Computed values

r2SCAN meta-GGA gives Cu15Se8 (Pmn21) a net magnetization of 0.0 Bohr magnetons per atom.